| crystal | symmetry | method | result |
|---|---|---|---|
| W₂B₃ | R-3m | r2SCAN+rVV10 | decomposition energy (negative if stable) 91 meV per atom; Fermi-level density of states 0.33 per eV per atom |
| Be₄GeTe₅ | P3m1 | r2SCAN+rVV10 | decomposition energy (negative if stable) 48 meV per atom |